Simulation summary

With ωB97X-D3(BJ), we obtain for gaseous CH2Br (name: bromomethyl radical) a ZPE of 0.610 eV. Calculations on the reaction [C7H5O]* + HfCl4 → Cl* + [C7H5O]HfCl3* at a full inhibitor layer of benzaldehyde (bound by benzaldehyde → C7H5O* + ½ H2; 2.5 per nm²) on bare Ru(0001) (1.57 nm² cell) with r2SCAN+rVV10 (remark: not checked against measurements) yield a ΔE_rxn (separated reactants → adsorbed products) of -1.38 eV. With ωB97M-V/SMD//B3LYP-D4, we obtain for HF₂⁻-induced Si–O scission of Si(NHSiH₃)(OSiH₃)(OH)-OSiH₃ (SiON cluster model) in water (3 further explicit waters, etchant at 1 mol/L, associative path) (remark: this method missed its lab check) a gas-phase electronic term ΔE‡_gas of the Gibbs energy of activation at 25 °C of -107.1 kJ mol⁻¹, a continuum solvation contribution to the Gibbs energy of activation at 25 °C of 75.5 kJ mol⁻¹, a zero-point component ΔE_ZPE of the Gibbs activation energy at 25 °C of 13.6 kJ mol⁻¹, a thermal enthalpy contribution to ΔG‡ at 25 °C of -2.9 kJ mol⁻¹ and a −TΔ‡S (25 °C) of 62.4 kJ mol⁻¹. With r2SCAN+rVV10, we obtain for In(EtCp) adsorbed on bare Cu(111) (coverage 1.14 per nm², intact) a Bader charge on the adsorbate (net, positive for electron loss) of 0.31 e and a Φ(with adsorbate) − Φ(without adsorbate) of -0.92 eV. With RPBE + defect scattering theory, we obtain for a Zn atom occupying an Al lattice site in cubic NiAl (nickel monoaluminide) in Pm-3m (remark: not checked against measurements) a dilute-limit defect resistivity per at.% of 0.401 μΩ cm per at.%. With scalar-relativistic ωB97M-V, we obtain for an isolated pair of neutral Mn and As atoms (lowest electronic state found, head-on collision, by centre-of-mass energy) (remark: not checked against measurements) a minimum interatomic separation R_min in a collision at 1 eV of 1.850 angstrom, a minimum interatomic separation R_min in a collision at 3 eV of 1.714 angstrom, a minimum interatomic separation R_min in a collision at 10 eV of 1.502 angstrom, a minimum interatomic separation R_min in a collision at 30 eV of 1.275 angstrom, a minimum interatomic separation R_min in a collision at 100 eV of 1.010 angstrom and a minimum interatomic separation R_min in a collision at 300 eV of 0.780 angstrom. With r2SCAN + Landauer transport, we obtain for the Σ35 (513)[11-2] symmetric tilt grain boundary in bcc W (remark: this method missed its lab check) a RA product of 1.34 fΩ m², a mean electron reflection probability of 52.8 % and a Landauer conductance per unit area of 0.3950 ×10¹⁵ S/m². With r²SCAN, we obtain for the Σ83 (119)[1-10] symmetric tilt grain boundary in fluorite CoSi2 (remark: may include another fault beside the boundary; a lower structure may exist) a largest interstitial site radius, taken to the nearest atomic centre rather than the atom's surface of 2.34 angstrom.